Simulation summary

formula  case  theory  mean distance from B to 3 C neighbours (for the defect's B) [Å]
cubic diamond (C)  (B_C–Ge_C) defect complex, charge state 0, C_3v symmetry  PBEsol at r2SCAN's lattice  1.537